{"compound": "perovskite SrTiO3 with 1 La for Sr and 1 Al for Ti in 4 formula units", "system": "lowest arrangement found, (001) film at +2% biaxial strain, space group P1, pseudocubic axes a ≤ b", "method": "PBEsol on r2SCAN+rVV10 geometries", "remark": "not checked against measurements; for one orientation of the dopants", "average BEC of Ti along a [e]": 6.22, "mean Born effective charge Z*_bb of Ti [e]": 6.23, "mean cc component of the Born effective charge tensor of Ti [e]": 6.63, "average BEC of Al along a [e]": 3.91, "mean Born effective charge Z*_bb of Al [e]": 3.93, "mean cc component of the Born effective charge tensor of Al [e]": 3.98}
{"compound": "amorphous Si3N4 film surface with NH2 and NH site densities of 4.3 and 4.3 nm⁻², respectively", "system": "reaction [C2H4S2]H* + MoO2Cl2 → [C2H4S2]MoO2Cl* + HCl at a full inhibitor layer of 1,2-ethanedithiol (bound by ethanedithiol + NH2* → C2H5S2* + NH3; 3.4 per nm²), less one molecule per cell,, 1.16 nm² cell", "method": "r2SCAN+rVV10", "remark": "one patch of a glass that a learned potential made; the reference layer relaxed to a lower form; the slab has a lower form", "Bader charge on the reacting S atom in the transition state [e]": -0.40, "Bader charge on the reacting H atom in the transition state [e]": 0.34, "Bader charge on the reacting Mo atom in the transition state [e]": 2.38, "Bader charge on the reacting Cl atom in the transition state [e]": -0.51}
{"compound": "bare Ru(0001) surface", "system": "tricarbonyl(trimethylenemethane)ruthenium adsorbed on a full inhibitor layer of butylamine (bound by BuNH2 → C4H10N* + ½ H2; 2.5 per nm²), less one molecule per cell,, 1.57 nm² cell, gas at 10 Pa", "method": "transition-state theory on optB88-vdW//r2SCAN+rVV10", "remark": "not checked against measurements; with estimated vibrations", "log10 of the equilibrium fractional coverage by the intact molecule at 250 °C, ignoring reactions": 0.0}
{"compound": "a single Mo adatom at a close-packed step, with Si in every second site of its edge, of Mo(110)", "method": "r2SCAN+rVV10", "remark": "this method missed its lab check on metal adatoms; the adatom is metastable, as it's lower once it enters or rearranges the surface; the slab's magnetism may be an artefact; the added element's arrangement is assumed", "adatom binding energy at the foot of the step, relative to the free atom (negative if bound) [eV]": -5.208}
{"compound": "dissociative electron capture by gaseous Zr(O)H to give ZrH + O⁻", "method": "CCSD(T)//ωB97X-D3(BJ)", "remark": "not checked against measurements; some of this molecule's thresholds have a large triples correction; a ground state's spin is unsure", "thermodynamic threshold (T = 0 K) [eV]": 6.78}
{"compound": "amorphous indium-gallium oxide (1:1 In:Ga)", "system": "O atom (bonded to 3 In and 1 Ga at 1.91 to 2.44 Å), defect-free, quenched sample 1", "method": "r2SCAN with semicore states", "remark": "such values missed their lab check; a learned potential made the glass", "nuclear quadrupole coupling constant C_Q of ¹⁷O [MHz]": -2.00}
{"compound": "intermediate in the aqueous cleavage of the Ge-Sn bond of GeH2(OH)-SnH3 (a cluster model of GeSn) by water", "system": "3 further explicit waters, in pure water, direct path with no adduct; at this point: with the bond broken and a new group on the center", "method": "ωB97M-V/SMD//B3LYP-D4", "IAO net charge q(Ge) of the central atom [e]": 1.19, "IAO-derived partial atomic charge on the Sn being displaced [e]": -0.16}
{"compound": "germanium", "space_group": "P63/mmc", "system": "substitutional V on the Ge site at the I3 (T2) (0001) stacking fault, charge +1", "method": "PBEsol on r2SCAN geometries", "remark": "not checked against measurements; the charge may not stay on the guest", "segregation energy at the site closest to the fault plane (negative = bound) [eV]": 0.072, "segregation energy at the lowest-energy site near the fault (negative = bound) [eV]": 0.030}